formula	space group	system	theory	remark	result
monoclinic hafnium(IV) oxide	P2_1/c, No. 14	complex of an oxygen vacancy and a lanthanum substitutional on hafnium, O site type: 3 × Hf at mean 2.08 Å, spin polarization 0 μB at q = +1 and 1 μB at q = 0	DD-r2SCAN	such values missed their lab check	vertical emission energy if radiative (electron capture at charge +1) 0.89 eV; vertical photoionization energy (electron release from charge 0) 3.48 eV
polar o-Hf0.5Zr0.5O2 with 6.25% of the cations replaced by Sc and 1.56% of the O sites left vacant as compensation	-	zero external stress, single Hf15Zr15Sc2O63 SQS cell, concerted ferroelectric switching by O migration across the cation layers via Pbcm	LDA	not checked against measurements	switching barrier 148.0 meV per formula unit; energy of the reversed state relative to the start, with the dopants left in place 2.3 meV per formula unit; spontaneous polarization (half the charge switched along c) 66.6 μC/cm²
SiClOH* dissociation to OH* + SiCl* on Mo5Si3(110)-Si	-	-	RPBE//rev-vdW-DF2	not checked against measurements	reaction energy (each species adsorbed separately) 0.27 eV
a-SiO2 (4.1 OH/nm²)	-	Mo(CO)6 adsorbed on a full inhibitor layer of CF3COOH (bound by CF3COOH + OH* → C2O2F3* + H2O; 3.4 per nm²), less one molecule per cell,, supercell area of 1.45 nm²	r2SCAN+rVV10	not checked against measurements; one patch of a glass that a learned potential made; the slab has a lower form	molecular adsorption energy (negative if bound) -0.68 eV
fragmentation of adsorbed SiFCH3 into CH3 and SiF adspecies on Si-terminated t-WSi2(112)	-	-	harmonic transition-state theory on r2SCAN+rVV10//rev-vdW-DF2	the same calculation in rev-vdW-DF2 missed its lab check on barriers	log10 of the forward rate constant in s⁻¹ (200 °C) -0.2; log10 of the forward rate constant in s⁻¹ (300 °C) 2.0; log10 of the forward rate constant in s⁻¹ (400 °C) 3.6
isolated neutral Na–Tl diatomic system	-	lowest-energy electronic solution found, vs. two non-interacting atoms	scalar-relativistic r2SCAN	not checked against measurements	interaction energy (0.25 Å apart) 8502.4 eV; interaction energy (0.3 Å apart) 5463.9 eV; interaction energy (0.35 Å apart) 3690.9 eV; interaction energy (0.4 Å apart) 2588.8 eV; interaction energy (0.45 Å apart) 1859.9 eV; interaction energy (0.5 Å apart) 1357.6 eV
gaseous Cu(dmap)	-	name: (1-dimethylamino-2-propoxo)copper	ωB97X-D3(BJ)	-	zero-point energy 4.703 eV
bare monoclinic ZrO2(-111)	-	etch step F2(g) → F (on 1 O and 1 Zr) + F (on 1 Zr) (F2 breaking its F-F bond), 1.33 nm² cell	r2SCAN+rVV10	-	highest occupied level of the slab (before the step, relative to vacuum) -6.88 eV; lowest unoccupied level of the slab (before the step, relative to vacuum) -2.72 eV; change in the cell's outward dipole (with the products adsorbed, from the surface before the step) -0.34 e Å
gas-phase DI process e⁻ + Co(OAc) → Co + OAc⁺ + 2e⁻ accompanied by isomerization of the fragment ion	-	-	CCSD(T)//ωB97X-D3(BJ)	not checked against measurements; spin-contaminated	thermochemical threshold energy at 0 K 11.68 eV
amorphous In-Ga-Zn oxide (In:Ga:Zn = 1:3:2)	-	O atom (bonded to 3 Ga; 2.68 Å from the defect) at an O vacancy holding two H (charge 0; as two H on metals; the missing O was bonded to 1 In, 1 Ga and 2 Zn; nearest metals Zn at 1.7 Å, Ga at 1.9 Å, Zn at 2.3 Å, In at 2.4 Å and Zn at 3.5 Å)	r2SCAN	such values missed their lab check; a learned potential made the glass	quadrupole coupling C_Q of ¹⁷O 5.85 MHz; field-gradient asymmetry η 0.43
amorphous In-Ga-Zn oxide (In:Ga:Zn = 3:2:1)	-	In atom (neighbours O at 2.06, 2.07, 2.10 and 2.15 Å; H at 1.87 Å; nearest metal In at 3.32 Å; 1.87 Å from the defect) at an O vacancy holding one H (charge -1; as H on metal; the missing O was bonded to 3 In and 1 Ga; nearest metals Ga at 1.6 Å, In at 1.7 Å, In at 2.3 Å, In at 2.5 Å and Ga at 3.7 Å)	r2SCAN ΔSCF	not checked against measurements; a learned potential made the glass; it may ionize in a larger cell; metals trap two of the electrons, and in HSE06 such forms are almost never as stable as charge +1; without the cell's charged background, about 0.2 eV higher per unit of positive charge	core-level In 3d binding-energy shift (relative to its element's mean in the defect-free film) -0.05 eV
OH adsorbed at the bare (100) facet of MgO	-	0.71 intact molecules per nm²	rev-vdW-DF2//r2SCAN+rVV10	not checked against measurements	adsorption energy (negative if bound) -1.30 eV
interstitial H in amorphous In-Ga-Zn oxide (In:Ga:Zn = 2:1:1)	-	171-atom sample no. 2, Fermi level at the conduction band minimum, against ½H2	HISS	a learned potential made the glass; the activation energy is too high, to judge by measurements	lowest formation energy plus long-range migration barrier (charge +1) 0.49 eV
Si-doped polar orthorhombic (Pca2_1) HfO2 with Si on 6.25% of cation sites, the dopants filling adjacent cation planes normal to the polar phase's c axis in turn	-	uniform P → −P switching, polar ↔ spacer layer conversion, unstressed Hf30Si2O64 cell	r2SCAN+rVV10	not checked against measurements; another path to the same state is lower	switching barrier 61.1 meV per formula unit
reaction H2* + Cl* → HCl* + H* on Ir(111) precovered with 5.8 I per nm²	-	A = 1.03 nm²	r2SCAN+rVV10//rev-vdW-DF2	the same calculation in rev-vdW-DF2 missed its lab check on clean surfaces' barriers; it binds differently on the clean surface; the clean surface's value is doubtful	energy of the transition state less that on the clean surface, both relative to the gas 0.40 eV
the aqueous equilibrium [CdF2(H2O)4] ⇌ [CdF2(OH)(H2O)3]⁻ + H⁺	-	-	PBE0-D3(BJ)/SMD//B3LYP-D4 with 12 explicit outer waters	the same calculation in ωB97M-V/SMD missed its lab check; the method's mean absolute error on like measurements is 2.2 log units	pKa at 25 °C 5.8
dissociation of adsorbed WOF2 into adsorbed WOF and F on W(110)	-	-	r2SCAN+rVV10//rev-vdW-DF2	this method puts whole depositions too far uphill	reaction energy (each species adsorbed separately) -0.29 eV
clean Pt(111)	-	reaction [C2H3O2]* + MoCl5 → Cl* + [C2H3O2]MoCl4* at a full inhibitor layer of acetic acid (bound by AcOH → C2H3O2* + ½ H2; 7.2 per nm²), 1.67 nm² periodic slab, gas held at 10 Pa	transition-state theory on r2SCAN+rVV10	not checked against measurements; an unconfirmed saddle; each molecule is taken to wait as the bound ion; with estimated vibrations	log10 of the reaction probability per collision (400 °C) -16.5
an adlayer of atomic Zr on Si-terminated ZrSi2(021) (axes c < a < b)	-	0.92 nm² cell	rev-vdW-DF2	at best metastable in rev-vdW-DF2; lies above a mixture of thinner and denser layers in rev-vdW-DF2	work function (2.2 per nm²) 3.65 eV; mean Bader charge per adsorbate (2.2 per nm²) 0.95 e
the reaction NH3* → NH2* + H* on Ru(0001) precovered with 9.8 CH per nm²	-	1.02 nm² cell	RPBE//rev-vdW-DF2	not checked against measurements	reaction energy (each species adsorbed separately) 0.01 eV
Ga dangling bond (backed by three N) with Si in place of the Ga near the interface of SiO2 on the polar faces of Al0.25Ga0.75N	-	site in Al0.25Ga0.75N, distance to interface 1 = 0.6 Å, Al0.25Ga0.75N(0001) metal face next to SiO2	TASK	one site in one model; a metastable level in HSE06; the defect moves or rebonds away from this site; the same calculation in HSE06 missed its lab check	transition level above valence band of Al0.25Ga0.75N (0/-1) 3.62 eV
HfSi(210) surface reaction HN(CH3)2* → N(CH3)2* + H* (Si-terminated slab, cell edges b < c < a)	-	-	harmonic transition-state theory on optB88-vdW//rev-vdW-DF2	the same calculation in rev-vdW-DF2 missed its lab check on barriers	log10 of the forward rate constant in s⁻¹ (200 °C) 3.8; log10 of the forward rate constant in s⁻¹ (300 °C) 5.5; log10 of the forward rate constant in s⁻¹ (400 °C) 6.7; log10 of the backward rate constant in s⁻¹ (300 °C, per site at unit coverages) 6.7; log10 of the reaction probability per collision from the gas (300 °C) 0.0
5-layer stack of WS2 in AbA CaC AcA BaB AbA stacking	-	stacking notation starts at the bottom, capitals mark anions	LDA	not checked against measurements	valence band maximum relative to the vacuum above -5.218 eV; conduction band minimum relative to the vacuum above -4.293 eV
AlN(0001) with 8.0 × 10¹⁴ HF/cm² adsorbed on an initial termination of 75% Al–NH2 and 25% Al–NH3	-	reaction HF(g) → HF(surface, split or whole), cell area 1.00 nm²	RPBE//r2SCAN+rVV10	not checked against measurements; the polar slab has an unscreened field	mean reaction energy (from zero up to this coverage) -1.65 eV; mean reaction energy (from 6.0 per nm² up to this coverage) -1.61 eV